First-principles data

When a surface O atom (bonded to 2 Si; 0.1 Å below the surface's top heavy atom; one of 21 alike) of bare α-quartz SiO2(0001), closed by siloxane bridges is calculated with r2SCAN ΔSCF on r2SCAN+rVV10 geometries (remark: its lab check passed, but had no case like this), the binding energy E<sub>b</sub> of the oxygen 1s level with respect to the vacuum level on a scale anchored to one measured peak is 538.64 eV, the binding energy offset of the oxygen 1s photoemission peak from the substrate's own peak is 0.32 eV, the initial-state contribution to the substrate-referenced oxygen 1s binding-energy shift is 0.05 eV and the final-state component of the O 1s CLS (referenced to the substrate line) is 0.27 eV.
When a Zn atom (bonded to 5 O; to 4 O without the defect; 3.30 Å from the defect) at interstitial H (charge -1; as a hydroxyl; nearest metals Zn at 2.7 Å, In at 2.8 Å, In at 2.8 Å, In at 2.8 Å and Zn at 2.9 Å) in amorphous 5:1:3 indium-gallium-zinc oxide is calculated with HSE06 on r2SCAN geometries (remark: such values missed their lab check; a learned potential made the glass; it may ionize in a larger cell; metals trap two of the electrons, and in HSE06 such forms are almost never as stable as charge +1; includes a lasting rearrangement of the glass), the ⁶⁷Zn quadrupolar coupling constant C_Q is 17.3 MHz.